Task: estimate the HSE12 result for the (111) face of Rb2ReI6 (Fm-3m, cubic) (19.4 Å film) (remark: not the ground state).
Answer: ionization energy 6.3 eV